First-principles data

PtAl2 in Fm-3m, Re migration by the vacancy mechanism, on Al's site, paired with a vacancy of Al; optB86b-vdW on r2SCAN geometries (remark: a structure wasn't relaxed in its final electronic state); Re magnetic moment at the saddle point: 0 μ_B